Computed values

| Crystal | System | Method | Remark | Atomic charge of Ga from Bader analysis [e] | Total net charge on the ligands (Bader) [e] | Outward relaxation of the Ga atom [angstrom] | d_min(Ga–surface) [angstrom] | Residual coordination number of the Ga atom to the surface |
|---|---|---|---|---|---|---|---|---|
| fluorinated β-Ga2O3 (010) surface with an F coverage of 11.6 nm⁻² | top Ga atom (originally bonded to 3 F and 2 O) carrying 2 Br (the surface has 2 F fewer), 1.37 nm^2 surface supercell | r2SCAN+rVV10 | a state may be metastable; the surface is metastable, as it has a lower form | 1.85 | -0.86 | 0.07 | 1.85 | 3 |
| GaF3(01-12) surface at its five-coordinated site | top Ga atom (originally bonded to 5 F) carrying 2 Cl (the surface has 2 F fewer), 2.01 nm^2 surface supercell | r2SCAN+rVV10 | a state may be metastable | 2.07 | -1.07 | 0.20 | 1.88 | 4 |